Simulation summary

Calculations on oxygen vacancy in amorphous mixed Ga–Zn oxide, metal ratio Ga:Zn = 5:1 (S1 (174-atom structural model)) with HISS + transition-state theory with r²SCAN prefactors (remark: a learned potential made the glass; not checked against measurements; corrected for the glass's own relaxation; a lower path may be missing) yield an Arrhenius pre-exponential of the diffusivity as log10(D_0 in cm²/s), q = +2, T = 100–400 °C of -1.6.
Calculations on amorphous indium gallium zinc oxide (In:Ga:Zn = 2:2:1 in atomic ratio) with interstitial hydrogen (S5 (168-atom structural model)) with HSE06 + transition-state theory with r²SCAN prefactors (remark: a learned potential made the glass; the activation energy is too high, to judge by measurements) yield an Arrhenius pre-exponential of the diffusivity as log10(D_0 in cm²/s), q = +1, T = 100–400 °C of -0.7.
Calculations on oxygen vacancy (V_O) in amorphous indium gallium zinc oxide with In:Ga:Zn = 3:1:1 (S2 (168-atom structural model)) with HSE06 + transition-state theory with r²SCAN prefactors (remark: a learned potential made the glass; not checked against measurements) yield an Arrhenius pre-exponential of the diffusivity as log10(D_0 in cm²/s), q = +2, T = 100–400 °C of -1.7.